Simulation summary

At the r2SCAN+rVV10 level, Na2SO3 (P-3) shows a magnetic moment of 0.00 Bohr magnetons per atom. According to DFT (r2SCAN), ZrMnFe (Amm2) has a modulus of rigidity of 76 GPa and a Young's modulus E of 185 GPa.